First-principles data

crystal	system	functional	remark	result
wurtzite Zn0.67Mg0.33O with Be on 16.7% of the cation sites	stress-free, one quasi-random Zn24Mg16Be8O48 cell, lowest unconstrained path found for polarization reversal in 48 formula units	r2SCAN	not checked against measurements	switching barrier 42.1 meV per formula unit
Si-doped wurtzite AlN with Si on 12.5% of cation sites and charge-compensating vacancies on 4.17% of cation sites	fully relaxed, one Al40Si6N48 SQS, uniform switching through the layered hexagonal (P6_3/mmc) structure	r2SCAN+rVV10	not checked against measurements	switching barrier 222.6 meV per formula unit; energy of the reversed state relative to the start, with the dopants left in place 12.0 meV per formula unit; spontaneous polarization (half the charge switched along c) 137.0 μC/cm²
Pca2₁ ZrO2 with 6.25% Sc on cation sites, compensated by vacancies on 1.56% of O sites	(111) layer under equibiaxial strain of -2%, one Zr30Sc2O63 special quasi-random cell, domain-wall-free switching through Pbcm with oxygen displaced across the cation layers	PBEsol	not checked against measurements	switching barrier 123.9 meV per formula unit; energy of the reversed state relative to the start, with the dopants left in place 6.5 meV per formula unit; spontaneous polarization (half the charge switched along c) 65.4 μC/cm²
wurtzite AlN alloyed with Ca and Zr at 16.7% and 16.7% of the cation sites, respectively	fully relaxed, one Al32Ca8Zr8N48 SQS, uniform switching through the layered hexagonal (P6_3/mmc) structure	r2SCAN	not checked against measurements	switching barrier 175.7 meV per formula unit; energy of the reversed state relative to the start, with the dopants left in place -15.2 meV per formula unit; spontaneous polarization (half the charge switched along c) 111.2 μC/cm²
scandium-doped wurtzite AlN (50% of cation sites)	(0001) epitaxial film, biaxial strain of +1%, alloy modelled by one Al24Sc24N48 SQS, spatially uniform P reversal passing through hexagonal BN-like layers	r2SCAN	not checked against measurements	switching barrier 59.7 meV per formula unit; energy of the reversed state relative to the start, with the dopants left in place 1.9 meV per formula unit
Si-substituted Pca2₁ HfO2, 6.25% of cation sites	(111) thin film, in-plane biaxial strain +1%, one Hf30Si2O64 quasirandom supercell, homogeneous ferroelectric switching with the path passing through the tetragonal polymorph	r2SCAN+rVV10	not checked against measurements; the path passes a structure below both polar states; the tetragonal structure is distorted	switching barrier 15.8 meV per formula unit
cadmium-doped wurtzite ZnO (50% of cation sites)	fully relaxed, one Zn24Cd24O48 SQS, uniform switching through the layered hexagonal (P6_3/mmc) structure	r2SCAN	not checked against measurements	switching barrier 68.1 meV per formula unit; energy of the reversed state relative to the start, with the dopants left in place 0.5 meV per formula unit; spontaneous polarization (half the charge switched along c) 72.5 μC/cm²
Pca2₁ Hf0.5Zr0.5O2 with 9.38% Ca on cation sites, compensated by vacancies on 4.69% of O sites	unstressed, one Zr15Hf14Ca3O61 SQS, +P to −P along the lowest unconstrained path located, 32 f.u. switched	PBEsol	not checked against measurements; a more distorted form of the stress-free polar phase is lower	switching barrier 0.5 meV per formula unit
wurtzite AlN	(0001) film at -2% biaxial strain, uniform polarization reversal through the layered hexagonal structure	RPA@r2SCAN on r2SCAN+rVV10 geometries	not checked against measurements	switching barrier 605.1 meV per formula unit
magnesium-doped wurtzite ZnO (50% of cation sites)	(0001) layer, -3% biaxial strain, one quasi-random Zn24Mg24O48 structure, lowest polarization-inversion path found with no constraint on the path, 48 formula units	r2SCAN+rVV10	not checked against measurements	switching barrier 68.7 meV per formula unit
gadolinium-doped wurtzite GaN (8.33% of cation sites)	(0001) layer, -2% biaxial strain, one quasi-random Ga44Gd4N48 structure, lowest polarization-inversion path found with no constraint on the path, 48 formula units	LDA	not checked against measurements	switching barrier 107.8 meV per formula unit
Pca2₁ Hf0.5Zr0.5O2 with 6.25% Y on cation sites, compensated by vacancies on 1.56% of O sites	(111) layer under equibiaxial strain of +2%, one Hf15Zr15Y2O63 special quasi-random cell, domain-wall-free switching through Pbcm with oxygen displaced across the cation layers	r2SCAN+rVV10	not checked against measurements	switching barrier 159.9 meV per formula unit; energy of the reversed state relative to the start, with the dopants left in place -2.5 meV per formula unit; spontaneous polarization (half the charge switched along c) 70.0 μC/cm²; spontaneous polarization (normal to the film) 39.7 μC/cm²
HfO2 with vanadium on 12.5% of its cation sites and charge-compensating vacancies on 3.12% of its cation sites, in the polar orthorhombic Pca2_1 phase	zero stress, single Hf27V4O64 SQS, homogeneous polarization switching via the tetragonal phase	PBEsol	not checked against measurements; the tetragonal structure is distorted	switching barrier 91.1 meV per formula unit; energy of the reversed state relative to the start, with the dopants left in place 47.4 meV per formula unit; spontaneous polarization (half the charge switched along c) 40.9 μC/cm²
HfO2 (polar orthorhombic, No. 29) doped with Ta on 3.12% of cation sites and N on 1.56% of anion sites	stress-free, one Hf31TaO63N SQS, homogeneous ferroelectric reversal, oxygen shifting across the cation planes via the Pbcm phase	r2SCAN	not checked against measurements	switching barrier 175.9 meV per formula unit; energy of the reversed state relative to the start, with the dopants left in place 3.6 meV per formula unit; spontaneous polarization (half the charge switched along c) 69.2 μC/cm²
polar orthorhombic Hf0.5Zr0.5O2 whose cation sites are 3.12% Y and 3.12% Ga, with 1.56% of the O sites vacant to compensate	stress-free, one Hf15Zr15YGaO63 SQS, homogeneous ferroelectric reversal, oxygen shifting across the cation planes via the Pbcm phase	r2SCAN+rVV10	not checked against measurements	switching barrier 135.7 meV per formula unit; energy of the reversed state relative to the start, with the dopants left in place 5.4 meV per formula unit; spontaneous polarization (half the charge switched along c) 68.1 μC/cm²
polar orthorhombic Hf0.5Zr0.5O2 whose cation sites are 3.12% La and 3.12% Sc, with 1.56% of the O sites vacant to compensate	unstressed, one Hf15Zr15LaScO63 SQS, +P to −P along the lowest unconstrained path located, 32 f.u. switched	PBEsol	not checked against measurements	switching barrier 35.2 meV per formula unit
polar orthorhombic (Pca21) Hf0.5Zr0.5O2	(001) film at +2% biaxial strain, one quasi-random Hf16Zr16O64 cell, lowest unconstrained path found for polarization reversal in 32 formula units	LDA	not checked against measurements; the path passes a structure below both polar states; its saddle is one of uniform reversal	switching barrier 27.0 meV per formula unit
Ce-substituted Pca2₁ Hf0.5Zr0.5O2, 6.25% of cation sites	ε = +1% (biaxial), (001) film, Hf15Zr15Ce2O64 SQS supercell, uniform P reversal, spacer and polar layers trading places	HSE06 on r2SCAN+rVV10 geometries	not checked against measurements	switching barrier 50.6 meV per formula unit
polar orthorhombic ZrO2 whose cation sites are 3.12% La and 3.12% Ga, with 1.56% of the O sites vacant to compensate	stress-free, one Zr30LaGaO63 SQS, homogeneous ferroelectric reversal, oxygen shifting across the cation planes via the Pbcm phase	LDA	not checked against measurements	switching barrier 120.7 meV per formula unit; energy of the reversed state relative to the start, with the dopants left in place -0.9 meV per formula unit; spontaneous polarization (half the charge switched along c) 66.2 μC/cm²
polar orthorhombic (Pca21) ZrO2 with Al on 6.25% of the cation sites and compensating vacancies on 1.56% of the O sites	(111) film at 0% biaxial strain, one quasi-random Zr30Al2O63 cell, lowest unconstrained path found for polarization reversal in 32 formula units	PBEsol	not checked against measurements	switching barrier 23.9 meV per formula unit
Ti-substituted Pca2₁ ZrO2, 25% of cation sites	unstressed, one Zr24Ti8O64 SQS, +P to −P along the lowest unconstrained path located, 32 f.u. switched	r2SCAN+rVV10	not checked against measurements; may be too low	switching barrier 14.1 meV per formula unit
lutetium-doped wurtzite Ga0.75Sc0.25N (16.7% of cation sites)	fully relaxed, one Ga28Sc12Lu8N48 SQS, uniform switching through the layered hexagonal (P6_3/mmc) structure	PBEsol	not checked against measurements	switching barrier 135.8 meV per formula unit; energy of the reversed state relative to the start, with the dopants left in place -1.3 meV per formula unit; spontaneous polarization (half the charge switched along c) 106.6 μC/cm²
Pca2_1 HfO2:Sn with 3.12% Sn on the cation sublattice and 3.12% uncompensated O vacancies on the O sublattice	stress-free, one Hf31SnO62 SQS, homogeneous ferroelectric reversal, oxygen shifting across the cation planes via the Pbcm phase	HSE06 on r2SCAN+rVV10 geometries	not checked against measurements	switching barrier 197.9 meV per formula unit
Pca2₁ Hf0.5Zr0.5O2 with 6.25% Gd on cation sites, compensated by vacancies on 1.56% of O sites	(111) layer under equibiaxial strain of +1%, one Hf15Zr15Gd2O63 special quasi-random cell, domain-wall-free switching through Pbcm with oxygen displaced across the cation layers	LDA	not checked against measurements	switching barrier 150.8 meV per formula unit; energy of the reversed state relative to the start, with the dopants left in place 0.1 meV per formula unit; spontaneous polarization (half the charge switched along c) 67.4 μC/cm²
Pca2_1 ZrO2:Sn with 3.12% Sn on the cation sublattice and 1.56% uncompensated O vacancies on the O sublattice	mechanically free, single SQS configuration Zr31SnO63, uniform polarization flip, spacer layers turn polar and polar layers turn into spacers	LDA	not checked against measurements	switching barrier 45.7 meV per formula unit; energy of the reversed state relative to the start, with the dopants left in place 21.7 meV per formula unit; spontaneous polarization (half the charge switched along c) 54.0 μC/cm²
wurtzite Al0.67Sc0.33N with In on 4.17% of the cation sites	stress-free, one quasi-random Al30Sc16In2N48 cell, lowest unconstrained path found for polarization reversal in 48 formula units	r2SCAN	not checked against measurements	switching barrier 64.4 meV per formula unit
Pca2₁ Hf0.5Zr0.5O2 with 3.12% Cd on cation sites, compensated by vacancies on 1.56% of O sites	unstressed, one Zr16Hf15CdO63 SQS, +P to −P along the lowest unconstrained path located, 32 f.u. switched	r2SCAN	not checked against measurements	switching barrier 46.1 meV per formula unit
yttrium-doped wurtzite Al0.67Sc0.33N (8.33% of cation sites)	(0001) epitaxial film, biaxial strain of -2%, alloy modelled by one Al28Sc16Y4N48 SQS, spatially uniform P reversal passing through hexagonal BN-like layers	r2SCAN+rVV10	not checked against measurements	switching barrier 349.7 meV per formula unit; energy of the reversed state relative to the start, with the dopants left in place 6.3 meV per formula unit
Ce-substituted Pca2₁ HfO2, 37.5% of cation sites	stress-free, one Hf20Ce12O64 SQS, homogeneous ferroelectric reversal, oxygen shifting across the cation planes via the Pbcm phase	r2SCAN+rVV10	not checked against measurements; the polar phase is strongly distorted	switching barrier 148.3 meV per formula unit; energy of the reversed state relative to the start, with the dopants left in place -1.6 meV per formula unit; spontaneous polarization (half the charge switched along c) 84.6 μC/cm²
indium-doped wurtzite Ga0.75Sc0.25N (12.5% of cation sites)	fully relaxed, one Ga30Sc12In6N48 SQS, uniform switching through the layered hexagonal (P6_3/mmc) structure	r2SCAN	not checked against measurements	switching barrier 258.2 meV per formula unit; energy of the reversed state relative to the start, with the dopants left in place 4.0 meV per formula unit; spontaneous polarization (half the charge switched along c) 118.0 μC/cm²
Ge-substituted Pca2₁ ZrO2, 3.12% of cation sites	stress-free, one Zr31GeO64 SQS, homogeneous ferroelectric reversal, oxygen shifting across the cation planes via the Pbcm phase	PBEsol	not checked against measurements	switching barrier 137.7 meV per formula unit; energy of the reversed state relative to the start, with the dopants left in place 0.1 meV per formula unit; spontaneous polarization (half the charge switched along c) 70.7 μC/cm²
lanthanum-doped wurtzite Al0.67Sc0.33N (8.33% of cation sites)	(0001) layer, +2% biaxial strain, one quasi-random Al28Sc16La4N48 structure, lowest polarization-inversion path found with no constraint on the path, 48 formula units	LDA	not checked against measurements	switching barrier 44.8 meV per formula unit